* AlGa<sub>2</sub>AsSe<sub>3</sub> in Cm: r²SCAN+rVV10 elastic constant C<sub>44</sub> 35.0 GPa, elastic constant C<sub>55</sub> 24.6 GPa, elastic constant C<sub>66</sub> 18.6 GPa, elastic constant C<sub>15</sub> -1.2 GPa, elastic constant C<sub>25</sub> 4.8 GPa, elastic constant C<sub>35</sub> -12.6 GPa
* In<sub>3</sub>PtCa<sub>2</sub> in P6<sub>3</sub>/mmc: r²SCAN elastic constant C<sub>11</sub> 108 GPa, elastic constant C<sub>12</sub> 43.5 GPa, elastic constant C<sub>13</sub> 40.5 GPa, elastic constant C<sub>33</sub> 145 GPa, elastic constant C<sub>44</sub> 44.5 GPa
* LiAs in P2<sub>1</sub>/c: r²SCAN elastic constant C<sub>44</sub> 19.5 GPa, elastic constant C<sub>55</sub> 15.6 GPa, elastic constant C<sub>66</sub> 24.1 GPa, elastic constant C<sub>15</sub> 3.0 GPa, elastic constant C<sub>25</sub> 3.7 GPa, elastic constant C<sub>35</sub> 8.0 GPa
* CsC4O2N2H3S in C2/m: r²SCAN elastic constant C<sub>46</sub> -3.9 GPa
* TiLaGe<sub>3</sub> in P6<sub>3</sub>/mmc: r²SCAN elastic constant C<sub>11</sub> 204 GPa, elastic constant C<sub>12</sub> 60.2 GPa, elastic constant C<sub>13</sub> 46.1 GPa, elastic constant C<sub>33</sub> 166 GPa, elastic constant C<sub>44</sub> 62.1 GPa
* AgBiSBr2 in Cmcm: r²SCAN+rVV10 elastic constant C<sub>44</sub> 17.3 GPa, elastic constant C<sub>55</sub> 13.1 GPa, elastic constant C<sub>66</sub> 22.0 GPa
* Zn<sub>2</sub>Pt<sub>2</sub>Sr in I4/mmm: r²SCAN elastic constant C<sub>11</sub> 132 GPa, elastic constant C<sub>12</sub> 64.8 GPa, elastic constant C<sub>13</sub> 94.5 GPa, elastic constant C<sub>33</sub> 144 GPa, elastic constant C<sub>44</sub> 34.9 GPa, elastic constant C<sub>66</sub> 23.7 GPa
* Rh2MoO6 in P-31m: r²SCAN elastic constant C<sub>11</sub> 432 GPa, elastic constant C<sub>12</sub> 218 GPa, elastic constant C<sub>13</sub> 215 GPa, elastic constant C<sub>33</sub> 290 GPa, elastic constant C<sub>44</sub> 192 GPa, elastic constant C<sub>15</sub> 43.4 GPa
* InYSeS in R3m: r²SCAN+rVV10 elastic constant C<sub>11</sub> 72.1 GPa, elastic constant C<sub>12</sub> 22.9 GPa, elastic constant C<sub>13</sub> 19.3 GPa, elastic constant C<sub>33</sub> 56.6 GPa, elastic constant C<sub>44</sub> 13.1 GPa, elastic constant C<sub>14</sub> -1.5 GPa
* BiFeSbO6 in P-3: r²SCAN+U elastic constant C<sub>15</sub> 18.7 GPa
* CuBaAs in P6<sub>3</sub>/mmc: r²SCAN+rVV10 elastic constant C<sub>11</sub> 121 GPa, elastic constant C<sub>12</sub> 31.9 GPa, elastic constant C<sub>13</sub> 35.7 GPa, elastic constant C<sub>33</sub> 95.4 GPa, elastic constant C<sub>44</sub> 37.2 GPa
* Sn2AsSe in R-3m: r²SCAN+rVV10 elastic constant C<sub>11</sub> 91.8 GPa, elastic constant C<sub>12</sub> 50.0 GPa, elastic constant C<sub>13</sub> 53.0 GPa, elastic constant C<sub>33</sub> 89.7 GPa, elastic constant C<sub>44</sub> 24.2 GPa, elastic constant C<sub>14</sub> 5.9 GPa